First-principles data

formula; case; method; remark; electron affinity (EA) [eV]
marcasite-type FeP₂; (010) surface plane, 16.9 Å thin film; r2SCAN+rVV10; doubtful; 5.3